We ran HSE06 on C incorporated on the O site in melt-quenched amorphous Hf₃₃.₃₃O₆₆.₆₇ (remark: this method missed its lab check; a learned potential made the glass; only 3 of 6 sites gave a value) and found that its SD of vertical charge transition level from E_VBM across defect sites (q: +2 → +1) is 1.07 eV. When interstitial C in melt-quenched amorphous Al₅₀N₅₀ is calculated with HSE06 (remark: this method failed its lab check in oxides; a learned potential made the glass), the standard deviation of the (0/-3) trap level above EV among sites is 0.35 eV. We ran r2SCAN+rVV10 on melt-quenched amorphous Sb₅Se₉₅ (remark: a learned potential made the glass; this method failed its lab check; its conductivities tend to be low) and found that its diffuson thermal conductivity (Allen-Feldman) at 300 K is 0.128 W/m-K and its heat diffusivity at 300 K is 0.101 mm²/s. When melt-quenched amorphous Ge₄₀Si₁₉Te₃₂.₈S₈.₂ is calculated with r2SCAN+D3 (remark: a learned potential made the glass), the theoretical energy gap excluding band tails is 1.180 eV. We ran r2SCAN on Yb incorporated on the Ta site in melt-quenched amorphous Ta₂₈.₅₇O₇₁.₄₃ (site-averaged, EF at VBM, μ from fcc Yb and bcc Ta) (remark: the same calculation in HSE06 failed its lab check; a learned potential made the glass) and found that its formation energy of the defect with charge 0 is 3.63 eV, its formation energy of the defect with charge -1 is 4.49 eV and its formation energy of the defect with charge -3 is 8.52 eV. We ran r2SCAN+rVV10 on melt-quenched amorphous 44.2TiO₂·39.5ZrO₂·16.3Ta₂O₅ (remark: a learned potential made the glass) and found that its Cahill-Pohl lower limit to the thermal conductivity at 300 K is 0.97 W/m-K, its Cahill–Pohl κ_min(T → ∞) is 1.1 W/m-K, its compressional wave velocity is 5.17 km/s and its shear wave velocity is 2.69 km/s. We ran r2SCAN on amorphous Zn50Ga33In17 oxide (remark: a learned potential made the glass) and found that its static relative permittivity is 12.999. When melt-quenched amorphous Ge₃₄As₃₀Te₂₂Se₁₄ is calculated with r2SCAN+rVV10 (remark: a learned potential made the glass), the specific heat capacity in the harmonic approximation at 100 K is 0.205 J/g·K, the specific heat capacity in the harmonic approximation at 150 K is 0.243 J/g·K, the specific heat capacity in the harmonic approximation at 200 K is 0.261 J/g·K, the specific heat capacity in the harmonic approximation at 250 K is 0.270 J/g·K, the specific heat capacity in the harmonic approximation at 300 K is 0.276 J/g·K and the specific heat capacity in the harmonic approximation at 400 K is 0.281 J/g·K. When melt-quenched amorphous Sb₅₆Se₄₄ is calculated with r2SCAN+rVV10 (remark: a learned potential made the glass), the ρ is 5.54 g cm⁻³. When melt-quenched amorphous Ge₃₃Sb₂₄Se₂₄S₁₉ is calculated with r2SCAN with HSE06's shift (remark: a learned potential made the glass; this method failed a lab check: Tauc gap, between like materials), the theoretical optical band gap (Tauc) is 0.654 eV. We ran r2SCAN+rVV10 on melt-quenched amorphous Si₀.₆₇B₀.₁₉Al₀.₀₈Ca₀.₀₆O₀.₆₃₇N₀.₇₇₉ (remark: a learned potential made the glass) and found that its specific heat capacity in the harmonic approximation at 100 K is 0.211 J/g·K, its specific heat capacity in the harmonic approximation at 150 K is 0.366 J/g·K, its specific heat capacity in the harmonic approximation at 200 K is 0.506 J/g·K, its specific heat capacity in the harmonic approximation at 250 K is 0.627 J/g·K, its specific heat capacity in the harmonic approximation at 300 K is 0.730 J/g·K and its specific heat capacity in the harmonic approximation at 400 K is 0.888 J/g·K. We ran r2SCAN+rVV10 on melt-quenched amorphous As₂₄Se₇₆ (remark: a learned potential made the glass; this method failed its lab check; its conductivities tend to be low) and found that its harmonic (Allen-Feldman) thermal conductivity at 600 K is 0.144 W/m-K. We ran r2SCAN on amorphous Fe61B31Zr8 (remark: a learned potential made the glass; this method failed its lab check) and found that its vibrational thermal conductivity at 300 K is 0.79 W/m-K. When melt-quenched amorphous Ge₇Se₉₃ is calculated with r2SCAN+rVV10 (remark: a learned potential made the glass; its conductivities tend to be high), the Cahill-Pohl lower limit to the thermal conductivity at 300 K is 0.23 W/m-K, the Cahill–Pohl κ_min(T → ∞) is 0.23 W/m-K, the compressional wave velocity is 1.98 km/s and the shear wave velocity is 1.04 km/s. We ran r2SCAN+rVV10 on amorphous Al87Si13 oxide (remark: a learned potential made the glass) and found that its ρ is 3.06 g cm⁻³. We ran r2SCAN with HSE06's shift on melt-quenched amorphous 59TiO₂·29SiO₂·12HfO₂ (remark: a learned potential made the glass) and found that its theoretical optical band gap (Tauc) is 4.316 eV and its refractive index at 633 nm is 2.059.